- heavily doped Ge (Fd-3m) with Sn substituting for 1.85% of the host atoms (8.1×10²⁰ cm⁻³), periodic neutral impurities, r2SCAN lattice of the undoped host, spin-orbit coupling neglected, conduction band minimum taken at the L point: LAK on r²SCAN geometries (remark: the same calculation in HSE06 missed its lab check) computed dopant-induced band-gap change ΔE$_g$ between host-derived band edges -0.010 eV